Simulation summary

optB88-vdW//rev-vdW-DF2 run on CH3C(CH3)OH adsorbed on the Cu (111) facet (remark: the same calculation in rev-vdW-DF2 missed its lab check) finished: energy of formation from CH4(g), H2O(g) and H2(g) = 2.67 eV